Simulation summary

titanium hafnium sulfide TiHf2S6 in P-3m1 / PET-MAD-S 1.6 (machine-learned potential) (remark: doubtful: it includes the strain energy of another functional's geometry) / energy of formation: -1.70 eV per atom
titanium tin sulfide TiSn2S6 in P-3m1, (0001) biaxial strain, ε = +2.4% / PBE+D3(BJ) / calculated band gap: 0.34 eV
InLi7O4 in C2/m / GW (G₀W₀@PBEsol) / calculated band gap: 1.67 eV
ordered Ga0.5ScAl0.5BN3 in Cm / PBE / volume: 10.5 Å³ per atom
zirconium oxide ZrO2 in P4_2/nmc / LDA / energy of formation: -3.88 eV per atom [observed: ZrO2 (monoclinic, P21/c): formation enthalpy -1094.3 kJ/mol (298 K)]
Mn2NiHgAl4 in Pmmm / PET-OMat-S (machine-learned potential) / lowest optical phonon at the zone centre (negative if imaginary): 45.32 cm⁻¹
Bi-Ga compound BiGa in Fm-3m / vdW-DF-C09 / density of states within about 0.2 eV of the Fermi level: 0.582 states/eV per atom / mean Fermi velocity: 12.62 10⁵ m/s
NiC3P4 in I-42m / PBEsol / energy of formation: 0.34 eV per atom
tin oxide SnO2 in P6_222 / LDA / calculated band gap: 1.77 eV [observed: SnO2 (phase not stated): band gap 3.6 eV (macroscopic bulk)]
GeSe, 2D form, biaxial in-plane strain ε = +1.5% / PBEsol / energy relative to the unstrained cell: 3.192 meV/atom / mean in-plane stress, positive in tension: 0.951 N/m
barium scandium niobium oxide Ba2ScNbO6 in P4/mmm, -0.5% [110] uniaxial strain / PBE / volume: 14.3 Å³ per atom
Cd3SeTe2 in P3m1 / PET-OMat-S (machine-learned potential) / energy of formation: -0.50 eV per atom